Simulation summary

| crystal | symmetry | case | theory | remark | result | lab value |
|---|---|---|---|---|---|---|
| Sn₃Ge₃P₂N₆ | P-6 | - | MACE-MPA-0 (machine-learned potential) | - | ΔE_f 0.19 eV per atom | - |
| Li6SbBi | R-3m | neutral Bi-on-Sb antisite, under -0.5% of biaxial strain in the (0001) plane ({111} on the underlying cubic axes), 32-atom cell | B3LYP | - | computed max. energy gap near E_F 1.499 eV; computed electronic gap between occupied and empty levels 1.499 eV | - |
| W₃MoS₈ | - | free-standing 2D crystal | DFT (PBEsol) | - | EA 3.91 eV | - |
| magnesium silver antimonide | I-4m2 | Te substituting for Sb (Te_Sb), 1-in-8 doping, with +1.2% equibiaxial strain parallel to (001) | DFT (PBEsol) | - | a-axis lattice constant 4.631 angstrom; unit cell dimension c 6.416 angstrom; avg. dopant–NN distance (4 neighbors) 2.869 angstrom; relative change in volume per atom 0.762 % | - |
| ZnMg₂Si₂ | P2/c | (0 0 1) surface, 10.0 Å thick film | PBE+D4 | doubtful: it includes the strain energy of another functional's geometry | surface formation energy 0.90 J m⁻² | - |
| NbSSe | R3m | P substituting for S (P_S), 14.3% P-doped | PBE+D3(BJ) | - | a-axis lattice constant 3.408 angstrom; unit cell dimension c 17.93 angstrom; avg. dopant–NN distance (3 neighbors) 2.438 angstrom; relative change in volume per atom 1.787 % | - |
| Li₂ClBr | R-3m | neutral Br-on-Cl antisite (Br_Cl), cell size N_atoms = 28 | HSE06+D3(BJ) | - | computed max. energy gap near E_F 6.337 eV; computed electronic gap between occupied and empty levels 6.337 eV | - |
| beta-cobalt metal | - | (0 0 1) surface, 15.6 Å thick film | DFT (PBEsol) | - | DOS near E_F (about ±0.2 eV) 1.157 states/eV per atom; spin polarisation in the vicinity of the Fermi level -74.72 %; largest local magnetic moment (spin contribution) 1.811 Bohr magnetons | - |
| ZrTiN2O | Cc | - | MACE-MPA-0 (machine-learned potential) | without LO-TO splitting | maximum zone-center phonon frequency (no LO-TO splitting) 737 cm⁻¹ | - |
| Sr5CdO6 | Pmmm | - | DFT (PBEsol) | - | a-axis lattice constant 3.582 angstrom; cell parameter along the b axis 5.084 angstrom; unit cell dimension c 10.68 angstrom | - |
| InAlGa₂O₆ | R3 | - | SevenNet-l3i5 (machine-learned potential) | - | v_t (polycrystal) 3.748 km/s; Θ_D (elastic) 571.0 K | - |
| zinc silicon nitride | R3m | (11-20) surface, 6.1 Å thick film | DFT (PBE) | - | VBM depth below vacuum 5.63 eV | - |
| Sn2S3Se | Cm | - | PBE+D3(BJ) | doubtful | harmonic average of the effective mass of holes over crystal directions 0.896 m0 | - |
| γ′-Co₃Ta | - | (1 1 1) surface, 8.3 Å thick film | DFT (PBE) | - | workfunction 4.88 eV | - |
| NaK₃Se₂ | P-4m2 | - | DFT (PBE) | - | incompressibility 18 GPa | - |
| AlTlPAs | P3m1 | (11-20) surface, 6.2 Å thick film | r2SCAN meta-GGA | - | EA 4.70 eV | - |
| Pd₄SiGe₃ | R3 | - | DFT (PBE) | doubtful: the average over energy may be far from the value at the Fermi level itself, and can even change the other way | DOS near E_F (about ±0.4 eV) 0.377 states/eV per atom | - |
| niobium monophosphide | I4₁md | - | DFT (PBEsol) | - | volume 15.5 Å^3/atom | - |
| Li₃Hg | Fm-3m | (1 1 0) surface, 4.6 Å thick film | r2SCAN meta-GGA | - | DOS near E_F (about ±0.2 eV) 0.523 states/eV per atom | - |
| Mo₂S₂SeTe | P3m1 | Bi substituting for Te (Bi_Te), 1 of 4 replaced | r2SCAN+D3(BJ) | - | computed electronic gap between occupied and empty levels 0.000 eV | - |
| SnHfSe₂Te₂ | Pm | free-standing 2D crystal, 2L | DFT-LDA | - | DOS near E_F (about ±0.2 eV) 0.251 states/eV per atom | - |
| Cd6Te2S3Se | Cm | - | PET-OMat-S (machine-learned potential) | - | ΔE_f -0.56 eV per atom | - |
| Be₂CaGe₂ | P4/nmm | - | rSCAN | - | computed E_g 0.00 eV | - |
| SeS | P2 | neutral O interstitial, 24-atom cell, Se-rich | TPSS | doubtful: it includes the strain energy of another functional's geometry | defect formation enthalpy ΔH_f -0.34 eV | - |
| alpha-quartz GeO2 | P3221 | (0001) surface, 9.5 Å film | r2SCAN meta-GGA | - | surface formation energy 0.80 J m⁻² | - |
| Ti2HfCN2 | Imm2 | Nb substituting for Ti (site 2 of 2), 1 in 10 | PET-MAD-S 1.6 (machine-learned potential) | - | energy of substitution 1.27 eV | - |
| ThSb2 | - | (100) film, about 9 Å thick, with P for the outermost Sb | DFT-LDA | doubtful | DOS near E_F (about ±0.2 eV) 0.668 states/eV per atom | - |
| Cd₂HgSTe₂ | P3m1 | - | HSEsol | - | computed max. energy gap near E_F 0.302 eV; computed electronic gap between occupied and empty levels 0.302 eV | - |
| HfSi4C5 | I-4 | (100) surface, 7.1 Å film | r2SCANh | doubtful: the step to a band edge, which was taken from another method's bands, may not hold here | VBM depth below vacuum 5.41 eV | - |
| GeSiO₄ | Pmn2₁ | (1 0 0) surface, 7.0 Å thick film | DFT (PBEsol) | - | average distance from each atom to its closest neighbor 1.762 angstrom; slab thickness between the outermost nuclei 6.122 angstrom; shortest interatomic distance 1.651 angstrom | - |
| Ag | Fm-3m | (111) surface, 4.8 Å film | PET-OMAD-S (machine-learned potential) | - | surface formation energy 0.98 J m⁻² | Ag (Fm-3m): mean surface energy = 1.1 J/m² |
| PtFeAs | P-62m | - | DFT (PBE) | - | ΔE_f 0.02 eV per atom | - |